First-principles data

Formula & Space group & Case & Functional & Remark & Result & observed \\
\hline
MgGaAlO4 & P4122 & - & HSE06 hybrid DFT & - & theoretical least direct gap 5.60 eV & - \\
Mn$_{3}$Ta$_{8}$S$_{16}$ & Pmna, no. 53 & (001) slab & r²SCAN+rVV10 & - & surface energy 0.9 J/m2 & - \\
K$_{2}$InCr$_{2}$HfSe$_{8}$ & C2/m, no. 12 & - & r2SCAN meta-GGA & - & volume 25 Å³/atom & - \\
Th$_{2}$Ir$_{2}$Pt$_{4}$Ga & P$\bar{1}$, no. 2 & (001) slab & RPBE & - & adsorption energy of H by RPBE -0.19 eV; adsorption energy of CH3 by RPBE 1.24 eV; adsorption energy of H less that of CH3 by RPBE -1.43 eV & - \\
Sc(SH)S & P3m1 & - & r2SCAN meta-GGA & - & density 2.41 g/cm³; energy above competing phases 59 meV/atom; cohesive energy 4.43 eV/atom & - \\
Zr$_{6}$C$_{5}$Sb$_{2}$ & P$\bar{3}$m1, no. 164 & - & r2SCAN meta-GGA & - & volume 17 Å³/atom & - \\
V$_{2}$AsTe$_{3}$I & P3m1, no. 156 & - & r²SCAN+D4 & - & largest atomic moment 2.56 μB; magnetisation 0.00 T; lead of parallel spins over the best other order -96.5 meV per magnetic atom & - \\
Pb$_{3}$In$_{2}$Te$_{3}$I$_{2}$ & Cmcm, no. 63 & (010) slab & r2SCAN meta-GGA & perhaps lowered by a distortion & surface energy 0.1 J/m2 & - \\
TiTa3N4 & P-6m2 & (11-20) surface & r2SCAN meta-GGA & - & work function 4.5 eV & - \\
chalcopyrite BeSiN$_{2}$ & I$\bar{4}$2d, no. 122 & - & r2SCAN meta-GGA & - & density 3.25 g/cm³; cohesive energy 5.91 eV/atom & BeSiN2 (wurtzite, P63mc): density = 3.24 g/cm³ (calculated from lattice parameters, X-ray) \\
Ti$_{4}$Cd$_{2}$Zn$_{2}$B$_{7}$ & P$\bar{3}$m1, no. 164 & - & r2SCAN meta-GGA & - & volume 11 Å³/atom & - \\
SnO2 & P321 & - & r2SCAN meta-GGA & - & mean surface energy of the equilibrium shape 1.47 J/m²; share of the equilibrium shape on its main form of face 49 %; flatness of the equilibrium shape 1.07; elongation of the equilibrium shape 1; sphericity of the equilibrium shape 0.95; formation energy of a 5 nm particle -1.677 eV per atom & - \\
PrMg$_{2}$Ni$_{9}$ & R$\bar{3}$m, no. 166 & - & r2SCAN meta-GGA & - & bulk modulus 143 GPa & - \\
ZrPt$_{5}$Al & C2/m, no. 12 & (20$\bar{1}$) slab & r2SCAN meta-GGA & - & work function 4.7 eV & - \\
Li$_{7}$MgBi & P3m1, no. 156 & (0001) slab & RPBE & on the second side of (0001), next to Li and Mg & barrier to splitting adsorbed N2 in RPBE 0.47 eV; energy of N2's fragments side by side in RPBE -1.43 eV & - \\
Hf2N2Te & C2/c & - & the study of doping limits (r²SCAN, against HSE06's band edges) & - & p-type doping limit above the valence-band top -0.44 eV; n-type doping limit below the conduction-band bottom -0.07 eV & - \\